Computed values

Task: estimate the PBE0-D3(BJ)//ωB97X-D3(BJ) result for the gas-phase dissociative electron attachment e⁻ + MoO2Cl(OMe) → MoOCl(OMe) + O⁻ (remark: not checked against measurements).
Answer: E_th (thermochemical, 0 K) 4.75 eV

Q: What does ωB97X-D3(BJ) give for gaseous GaBr3(thf) (name: tribromo(tetrahydrofuran)gallium)?
A: The widest angle at gallium between Ga–Br and Ga–O bonds is 102 degrees.

Task: estimate the ωB97M-V//ωB97X-D3(BJ) result for dissociative ionization of gas-phase AlBrI2 by electron impact to give AlI2⁺ + Br + 2e⁻ (remark: not checked against measurements).
Answer: E_th (thermochemical, 0 K) 11.24 eV

Q: What does one-shot HSE06 on r²SCAN+rVV10 orbitals and geometries give for an unsupported (100) nanosheet comprising 4 cationic layers of orthorhombic Pca21-ZrO2 (polar axis c, with 2 H2O taken up on each face per 26 Å² cell) (remark: this method missed its lab check; sensitive to the arrangement of H; the k-mesh can miss a band edge)?
A: The E_vac − E_VBM(bulk) averaged over both surfaces is 7.03 eV.

Q: What does r²SCAN ΔSCF give for a substitutional Sn impurity at the La site in hexagonal La2O3 (charge +1, on the O site with 4 La at 2.37 to 2.45 Å, atom: O with 4 La at 2.30 to 2.56 Å and 3 O at 2.84 to 2.87 Å, part of the defect) (remark: such values missed their lab check)?
A: The ΔE_B(O 1s) relative to the perfect-crystal O site average is -0.02 eV, the initial-state contribution to the O 1s core-level shift relative to the average over O sites in the perfect crystal is -0.20 eV and the final-state relaxation contribution to the O 1s BE shift from the perfect-lattice O site average is 0.18 eV.

Task: estimate the r²SCAN + dilute-defect thermodynamics result for Al2La (Fd-3m) (0.2 at.% excess Al) (remark: this method missed its lab check on diffusion in compounds; a lower path may exist).
Answer: total effective activation energy Q for diffusion by La_i at 300 °C, sum of interstitial formation and migration terms 7.19 eV

Task: estimate the hybrid DFT (HSE06) result for O in an interstitial position complexed with a substitutional Cl impurity at the C site in 4H-SiC (P63mc) (4H polytype, charge 0, spin 1/2, on the quasi-cubic site of C, about Cs symmetry, nucleus: C with 4 Si at 1.87 to 1.89 Å, 4.34 Å from the atom with the most spin, mean of 2 alike).
Answer: A(¹³C) principal value (smallest in magnitude) 30.9 MHz, intermediate-magnitude principal value of the ¹³C hyperfine tensor 30.9 MHz, ¹³C hyperfine principal value A_zz (largest in magnitude) 34.1 MHz and core polarisation term of the ¹³C isotropic HFCC -0.24 MHz

Q: What does optB88-vdW//r²SCAN+rVV10 give for the reaction [C2H4S]H* + RuO4 → [C2H4S]ORuO2(OH)* at a full inhibitor layer of ethanethiol (bound by EtSH → C2H5S* + ½ H2; 6.1 per nm²) on clean Cu(111) surface (1.48 nm² cell) (remark: not checked against measurements)?
A: The apparent activation energy relative to the separated reactants is 0.16 eV.

Q: What does PBEsol ΔSCF on r²SCAN+rVV10 geometries give for an F atom (bonded to C, and to Al of the surface) of intact adsorbed CHF3 on clean α-Al2O3(0001) slab (coverage 0.73 per nm²) (remark: its lab check passed, but had no case like this)?
A: The F 1s core-level binding energy (CLBE, from the surface's pre-adsorption vacuum level, aligned to one measured peak) is 694.05 eV.

Q: What does transition-state theory on ωB97M-V//r²SCAN+rVV10 give for Si3H8 adsorbed on amorphous Si3N4 with 4.3 NH2 and 4.3 NH per nm² (1.16 nm² cell) (remark: not checked against measurements; one patch of a glass that a learned potential made; the slab has a lower form)?
A: The activation energy for molecular desorption from the Arrhenius equation at 250 °C is 0.59 eV, the log10(k_des/s⁻¹) for molecular desorption at 150 °C is 10.0, the log10(k_des/s⁻¹) for molecular desorption at 250 °C is 11.4, the log10(k_des/s⁻¹) for molecular desorption at 350 °C is 12.3 and the log10(k_des/s⁻¹) for molecular desorption at 450 °C is 12.9.

Q: What does r²SCAN+rVV10 give for dicarbonyl(cyclopentadienyl)(ethyl)ruthenium adsorbed on a full inhibitor layer of butanethiol (bound by BuSH → C4H9S* + ½ H2; 5.7 per nm²) on clean Ru(0001) surface (1.57 nm² cell)?
A: The closest C···H contact, C of the molecule to H of an inhibitor is 2.70 Å, the height of the precursor's Ru relative to the undisturbed layer's topmost non-H atom is 3.0 Å and the Bader charge of the adsorbate is 0.00 e.

Q: What does DFT (PBEsol) give for Pca2_1 ZrO2:Y with 6.25% Y on the cation sublattice and 1.56% compensating plus 1.56% uncompensated V_O on the O sublattice (stress-free, one quasi-random Zr30Y2O62 cell, uniform polarization reversal with oxygen crossing the cation planes, through Pbcm) (remark: the same calculation in r2SCAN+rVV10 missed its lab check; real films switch at far lower fields)?
A: The intrinsic coercive field from the maximum slope of the switching path, forward is 15.1 MV/cm and the backward intrinsic coercive field (maximum-slope estimate from the switching path) is 13.9 MV/cm.

Task: estimate the hybrid DFT (HSE06) result for an In vacancy defect in cubic In2O3 (charge -2, spin 1/2, on the In site with 6 O at a mean 2.19 Å, about C1 symmetry, nucleus: O with 3 In at 2.20 to 2.28 Å, with the most spin) (remark: this charge is never the stable one).
Answer: smallest-magnitude principal value of the ¹⁷O hyperfine tensor 74.5 MHz, ¹⁷O principal hyperfine coupling constant (middle by magnitude) 75.4 MHz, ¹⁷O principal hyperfine coupling constant (largest in magnitude) -300 MHz and core-polarization contribution to the ¹⁷O isotropic hyperfine coupling constant 109 MHz

Q: What does DFT (r2SCAN) give for the 9 non-hydroxyl O atoms (those within 4 Å of the defect) at interstitial H (charge -1; as a hydroxyl; nearest metals Zn at 2.3 Å, Zn at 2.5 Å, Zn at 2.6 Å, In at 2.9 Å and Zn at 2.9 Å) in amorphous In-Ga-Zn-O (In:Ga:Zn = 1:1:2) (remark: not checked against measurements; a learned potential made the glass; it may ionize in a larger cell; metals trap two of the electrons, and in HSE06 such forms are almost never as stable as charge +1; includes a lasting rearrangement of the glass; without the cell's charged background, about 0.2 eV higher per unit of positive charge)?
A: The initial-state ⟨E_B(defect) − E_B(no defect)⟩ for the O 1s level of the same atoms is 0.10 eV.

Task: estimate the r²SCAN on r²SCAN+rVV10 geometries result for an F atom (bonded to C; one of 4 alike) of gaseous tetrafluoroethylene (C2F4) (isolated molecule).
Answer: ground-state Bader charge of F -0.65 e and Bader charge on core-ionised F, counting the hole's positive charge 0.09 e

Task: estimate the r²SCAN+rVV10//rev-vdW-DF2 result for the CN adlayer on the Si-terminated TaSi2(10-12) surface (1.53 nm² cell) (remark: not checked against measurements).
Answer: average formation energy per adsorbate at a coverage of 0.7 nm⁻², relative to gas-phase CH4, NH3 and H2 2.26 eV, average formation energy per adsorbate at a coverage of 2.6 nm⁻², relative to gas-phase CH4, NH3 and H2 2.20 eV, average formation energy per adsorbate at a coverage of 3.9 nm⁻², relative to gas-phase CH4, NH3 and H2 2.25 eV and average formation energy per adsorbate at a coverage of 6.5 nm⁻², relative to gas-phase CH4, NH3 and H2 2.54 eV

Q: What does r²SCAN on r²SCAN+rVV10 geometries give for a surface Ru atom (bonded to 2 H, 6 Al and 4 Ru, and to B of the adsorbate; 0.3 Å above the adsorbate-free surface's top heavy atom) beside intact adsorbed B2H6 on pristine RuAl(110) (coverage 1.00 per nm²) (remark: at best metastable, as a reacted form is lower)?
A: The ground-state Bader charge of Ru is -1.32 e and the Bader charge on core-ionised Ru, counting the hole's positive charge is -1.23 e.

Task: estimate the PBEsol on r²SCAN+rVV10 geometries result for a short-circuited Al(001)/wurtzite AlN(0001)/Al(001) capacitor (8 cation planes thick, fcc Al strained to fit the film, abrupt single-domain model) (remark: not checked against measurements; an electrode reconstructed).
Answer: out-of-plane electric field in the film (negative when opposite to the polarization) 0.1 MV/cm

Task: estimate the ωB97X-D3(BJ) result for gaseous ZnI (name: zinc monoiodide).
Answer: Zn–I distance 2.481 Å

Q: What does hybrid DFT (HSE06) give for a substitutional Y impurity at the Hf site in ordered Hf0.5Zr0.5O2 (Cmmm) (remark: a lower state may be missing; a further charge may be stable; not checked against measurements)?
A: The lowest stable defect charge state is -1 e.

Q: What does PBEsol on HSE06 geometries give for a substitutional P impurity at the Si site complexed with a substitutional C impurity at the O site in α-quartz SiO2 (charge +1, spin 1, about C1 symmetry, nucleus: O with 1 P at 1.53 Å and 1 Si at 1.66 Å, 2.64 Å from the atom with the most spin)?
A: The ¹⁷O isotropic hyperfine coupling constant is -7.78 MHz, the b(¹⁷O) in A∥ = a + 2b is -2.94 MHz, the ¹⁷O quadrupolar coupling constant C_Q is -6.63 MHz and the atomic spin population (Voronoi partitioning) is 0.045 electrons.

Q: What does r²SCAN-D4/SMD//B3LYP-D4 give for the aqueous cleavage of the Al-O bond of Al(OH)2(H2O)-OSi(OH)3 (a cluster model of a silicate of Al) by water (3 further explicit waters, in pure water, hydrolysis) (remark: this method missed its lab check; includes the metal's uptake of water; the metal may hold too few waters; forms with a further bridge, which can be much lower, were left out)?
A: The Gibbs free energy of the reactant complex relative to the separated reactants at 25 °C is -25.2 kJ mol⁻¹, the free energy change from the separate reactants to the Al-O bond-breaking transition state at 25 °C is 15.4 kJ mol⁻¹ and the free energy of the product complex with respect to the isolated reactants at 25 °C is -2.3 kJ mol⁻¹.

Q: What does HSE06 (partly with r²SCAN force constants) + T-matrix and Boltzmann transport give for Ta on Zn's site in wurtzite ZnO (P63mc) (charge +3, no free-carrier scattering, 1e20 defects/cm³, averaged over directions) (remark: the same calculation in r2SCAN missed its lab check on dopants that give free carriers; the defect's scattering is probably a little low)?
A: The phonon thermal conductivity at 200 K is 30.5 W/mK, the phonon thermal conductivity at 400 K is 18.0 W/mK and the phonon thermal conductivity at 600 K is 12.9 W/mK.

Q: What does harmonic transition-state theory on rev-vdW-DF2 give for the surface reaction Al(CH3CH(CH2)CH3)2(ads) + CoCl2(ads) → Al(CH3CH(CH2)CH3)2Cl(ads) + CoCl(ads) on Al/Co-terminated CoAl(110) (remark: this method missed its lab check on barriers; the program warned about an electronic state; the barrier may be too low, as DFT didn't follow the whole path)?
A: The base-10 logarithm of the per-site forward rate constant in s⁻¹ at 200 °C and unit coverages is 8.4, the base-10 logarithm of the per-site forward rate constant in s⁻¹ at 300 °C and unit coverages is 9.2, the base-10 logarithm of the per-site forward rate constant in s⁻¹ at 400 °C and unit coverages is 9.7 and the log10 of the backward rate constant in site⁻¹ s⁻¹ at 300 °C and unit coverages is 6.6.

Q: What does DFT (PBEsol) give for a single Cu adatom on Ti(0001) (remark: the program warned about an electronic state)?
A: The d(ad–Ti), shortest, most stable site is 2.51 Å, the height above the topmost atom of the clean surface at the most stable adsorption site is 1.80 Å and the Hirshfeld spin moment (absolute value) of the adsorbed atom at its global-minimum adsorption site is 0.02 μ_B.

Task: estimate the LC-ωPBE-D3(BJ)/SMD//B3LYP-D4 result for the aqueous-phase hydrolysis of the B-N linkage by H3O⁺ in the B(OH)2-NHSiH3 cluster representing SiBN (3 further explicit waters, etchant at 1 mol/L, associative path) (remark: this method missed its lab check; in ωB97M-V/SMD it lies below a neighboring minimum, so is no barrier from that side).
Answer: ΔG of TS2 vs. separated reactants (H transfer, 25 °C) 20.8 kJ mol⁻¹

Task: estimate the LAK on r²SCAN geometries result for a Ga atom (bonded to 5 O at 1.84 to 2.18 Å) in In-Ga-O in the amorphous phase (In:Ga at. ratio 1:1) (defect-free, quenched sample 1) (remark: such values missed their lab check; a learned potential made the glass).
Answer: ⁷¹Ga quadrupolar coupling constant C_Q -15.5 MHz

Task: estimate the HISS result for a substitutional Pt atom in Si (net spin 1 μB at charge +1 and 0 μB at charge 0) (remark: the spin is unsure; such values missed their lab check).
Answer: E_em^vert (e⁻ capture, initial q = +1) 0.78 eV, vertical photoionisation energy for electron release from charge state 0 1.15 eV, vertical luminescence energy for valence-band hole capture, initial defect charge 0 0.27 eV and vertical excitation energy from the VBM to the defect level, initial charge state +1 0.64 eV

Task: estimate the transition-state theory on rev-vdW-DF2//r²SCAN+rVV10 result for (1,3-cyclohexadiene)(p-cymene)ruthenium adsorbed on amorphous WO3 with 4.1 OH per nm² (a model of tungsten's native oxide) (1.46 nm² cell) (remark: not checked against measurements; an electron probably moves on adsorption; one patch of a glass that a learned potential made; the adsorbed molecule is an ion).
Answer: activation energy for molecular desorption from the Arrhenius equation at 250 °C 0.88 eV, log10(k_des/s⁻¹) for molecular desorption at 150 °C 8.0, log10(k_des/s⁻¹) for molecular desorption at 250 °C 10.0, log10(k_des/s⁻¹) for molecular desorption at 350 °C 11.4 and log10(k_des/s⁻¹) for molecular desorption at 450 °C 12.3

Task: estimate the r²SCAN-D4//ωB97X-D3(BJ) result for gaseous NiF⁻ (triplet, anion of: nickel monofluoride) (remark: the singlet is spin-contaminated, so the true gap is probably about twice this; a ground state's spin is unsure).
Answer: electronic energy difference (singlet minus triplet) 0.35 eV

Q: What does rev-vdW-DF2 give for SiBr2(CH3)2 on W(110) (remark: this method missed its lab check on binding energies)?
A: The harmonic-oscillator adsorption free energy at 10 Pa, 200 °C is 0.37 eV, the harmonic-oscillator adsorption free energy at 10 Pa, 300 °C is 0.62 eV and the harmonic-oscillator adsorption free energy at 10 Pa, 400 °C is 0.87 eV.

Task: estimate the r²SCAN+rVV10//rev-vdW-DF2 result for CCH2CHC(a) → CCHCHC(a) + H(a) on the Rh(211) facet (remark: not checked against measurements; the slab's lower magnetic state isn't used).
Answer: reaction energy with each species adsorbed separately -0.41 eV